[DD-PBE0 on HSE06 geometries] elemental silicon, complex formed by a C interstitial and a substitutional Au atom (C_{i}–Au_{Si}), charge 0, spin 3/2, about Cs symmetry, nucleus: Si with 4 Si at 2.32 to 2.36 Å, 3.39 Å from the atom with the most spin, mean of 2 alike (remark: a state with opposed spins is lower; the ground state is unsure): spin-up minus spin-down electron count in the atom's Voronoi cell = 0.076 electrons
[transition-state theory on ωB97M-V//PBE0-D3(BJ)] gas-phase reaction Sn(tBu)(NMe2)3 + HF → SnF(NMe2)3 + isobutane (remark: not checked against measurements; the barrier from the reactants' complex may be much higher): log10 k_eff (s⁻¹) per molecule at 100 Pa co-reactant pressure and 200 °C = -9.1, log10 k_eff (s⁻¹) per molecule at 100 Pa co-reactant pressure and 300 °C = -7.1, log10 k_eff (s⁻¹) per molecule at 100 Pa co-reactant pressure and 400 °C = -5.6
[r2SCAN+rVV10//rev-vdW-DF2] reaction SiN* → N* + Si* on Si-terminated MnP-type RhSi(011) (axes b < a < c) (remark: not checked against measurements): ΔE_rxn (species adsorbed separately) = 0.91 eV
[r2SCAN on r2SCAN+rVV10 geometries] dried a-SiO2 with strained, exposed Si atoms and 1.4 free OH groups per nm², C atom (in C3H7Cl2Si; bonded to 2 H and 2 C) of reacted Si(nPr)Cl3 (split into C3H7Cl2Si (on O) and Cl (on Si)), coverage 0.69 × 10¹⁴ cm⁻² (remark: one small patch, and a learned potential made the glass; the surface is metastable, as it has a lower form; other products may be lower): ground-state Bader charge of C = 0.07 e, Bader charge of C with the core hole (hole charge included) = -1.06 e, screening electrons gained by the adsorbate with the core hole (Bader count, which overstates charge transfer) = 0.08
[HSE06 (partly with r2SCAN force constants) + T-matrix and Boltzmann transport] indium monophosphide, C at the In position (CIn), neutral, off-center C, 1 unpaired electron, defect concentration 1×10²⁰ cm⁻³ (remark: the same calculation in r2SCAN missed its lab check; leaves out scattering by the defect's spin or reorientation): lattice thermal conductivity at room temperature with defect scattering from the mass difference only = 36.9 W/mK, lattice thermal conductivity at room temperature with defect scattering from force-constant changes only = 23.8 W/mK
[r2SCAN + defect scattering theory] tetragonal moly disilicide (space group I4/mmm), Ti at the Si position (TiSi) (remark: not checked against measurements; only the initial slope, as a whole at.% may add far less): orientationally averaged specific residual resistivity (dilute limit) = 14.8 μΩ cm per at.%, a-axis residual resistivity per atomic percent in the dilute limit = 10.2 μΩ cm per at.%, specific residual resistivity along the c axis (dilute limit) = 23.8 μΩ cm per at.%
[B3LYP-D4/C-PCM] first transition state in the aqueous cleavage of the B-F bond of [B(OH)3-F]⁻ by acid hydrolysis with H3O⁺, 3 further explicit waters, etchant at 1 mol/L, dissociative path; at this point: B-F breaks and H transfer: B–F distance to the leaving group = 1.902 Å, magnitude of the imaginary frequency ν‡ = 319 cm^-1
[PBEsol ΔSCF on r2SCAN geometries] zinc monoxide, complex formed by Sn at the Zn position and Li at the Zn position (SnZn–LiZn), charge +1, atom: O with 1 Sn at 1.97 Å, 2 Zn at 1.98 Å and 1 Li at 2.07 Å, 2.0 Å from the defect (remark: such values missed their lab check): change in oxygen 1s binding energy from its perfect-crystal value = 0.56 eV
[HSE06-D3//r2SCAN+rVV10] SiMe2Cl2 adsorbed on Si0.5Ge0.5(100)-(2×1), with one H on each dimer atom, coverage 0.82 per nm², intact (remark: not checked against measurements; one random arrangement of the alloy): adsorption energy (negative if bound) = -0.48 eV
[LAK on r2SCAN geometries] InGaZnO4 in the amorphous state, O atom (neighbours Zn at 1.97 Å (which has 5 O), Zn at 2.00 Å (4 O), In at 2.12 Å (5 O), Ga at 2.18 Å (5 O); 3.47 Å from the defect) at an O vacancy (charge +1; the missing O was bonded to 2 In, 1 Ga and 1 Zn; nearest metals Zn at 2.2 Å, In at 2.3 Å, In at 2.3 Å, Ga at 2.5 Å and Zn at 3.3 Å) (remark: not checked against measurements; a learned potential made the glass; the structure isn't a minimum in HSE06; it may ionize in a larger cell; this form is never the stable one in HSE06): ¹⁷O isotropic hyperfine coupling constant = -63.5 MHz, ¹⁷O hyperfine coupling A_xx (smallest-magnitude principal value) = -53.2 MHz, intermediate-magnitude principal component of the oxygen-17 hyperfine interaction = -53.7 MHz, largest-magnitude principal value of the ¹⁷O hyperfine tensor = -83.6 MHz
[DFT-HSE06] gallium monophosphide, Ga-site vacancy (VGa), charge -2, spin 1/2, about C3v symmetry, nucleus: Ga with 4 P at 2.36 to 2.37 Å, 5.93 Å from the atom with the most spin, mean of 3 alike (remark: the isotropic part lacks core polarization): ⁶⁹Ga principal hyperfine coupling constant (smallest in magnitude) = 5.41 MHz, middle principal value of A(⁶⁹Ga) by magnitude = 5.84 MHz, principal value of A(⁶⁹Ga) with the greatest magnitude = 12.8 MHz
[DFT-r2SCAN] S substituting for Al at the Σ7 (321)[-111] symmetric tilt grain boundary in CsCl-type RuAl, most stable site, one solute atom per 1.00 nm²: minimum S-Ru distance from the solute = 2.24 Å, minimum S-Al distance from the solute = 2.74 Å, Bader charge of solute S = -0.64 e, atomic volume of the S solute (Voronoi) = 11.6 Å^3